Computed values

r2SCAN on r2SCAN+rVV10 geometries predicts that a Cl atom (bonded to Ta; Cl-Ta 2.33 Å) of intact adsorbed TaCl5 on bare monoclinic HfO2(001) (coverage 0.95 per nm²) (remark: the surface is metastable, as it has a lower form; at best metastable, as a reacted form is lower) has a Bader charge of Cl (ground state) of -0.54 e, a Bader charge of Cl (with the core hole, counting its charge) of 0.07 e and an adsorbate's gain of Bader electrons with the core hole (which overstates the charge transfer) of 0.20. r2SCAN on r2SCAN+rVV10 geometries gives a Cl atom (in Cl2MoO2; bonded to Mo; one of 2 alike) of reacted MoO2Cl2 (turned into BrCl2MoO2 (with Br from the slab, on Si)) on Br–Si(100)(2×1) with one Si–Br bond per dimer atom (coverage 0.85 per nm²) (remark: other products may be lower; less sure, as electrons probably drifted into a level that the hole pulls down) a Bader charge of Cl (with the core hole, counting its charge) of 0.08 e and an adsorbate's gain of Bader electrons with the core hole (which overstates the charge transfer) of 0.50.